Computed values

SevenNet-l3i5 (machine-learned potential) gives Ba2BiI (space group R-3m) (remark: doubtful: it relaxed to a cell whose proportions differ from the given one's by over 8%) a bulk modulus of 20 GPa. DFT (r2SCAN) gives Ti4Ni3PtGe4 (space group P-43m) a bulk modulus of 161 GPa. EAM (force field) gives Al6NiCu3 (space group Amm2) (remark: doubtful: it relaxed to a cell whose proportions differ from the given one's by over 8%) a bulk modulus of 100 GPa. SevenNet-l3i5 (machine-learned potential) predicts that MnFe6Al5 (space group Cmmm) has a bulk modulus of 202 GPa. PET-OMat-S (machine-learned potential) gives Cd7Al5Mn2 (space group C2) (remark: doubtful: the cells may differ in a second way, such as a distortion that only some of them made, so their differences needn't come from the stated change) a bulk modulus of 54 GPa. MACE-MPA-0 (machine-learned potential) gives In3Zn6Y2LaMg3 (space group C2) a bulk modulus of 62 GPa. SevenNet-0 (machine-learned potential) predicts that BaCa3O4 (space group Pm-3m) has a bulk modulus of 92 GPa. DFT (PBEsol) predicts that La2Y2Zn3Ga (space group R3m) has a bulk modulus of 59 GPa. MACE-MPA-0 (machine-learned potential) predicts that Fe4AsP3Se4 (space group P1) has a bulk modulus of 144 GPa. MACE-MPA-0 (machine-learned potential) gives SnZrHf (space group P4/nmm) a bulk modulus of 103 GPa. DFT (PBEsol) gives Y3PtIn3Sn2 (space group P-62m) a bulk modulus of 74 GPa. DFT (PBEsol) predicts that PdCo4Hf5 (space group P4/mmm) has a bulk modulus of 163 GPa.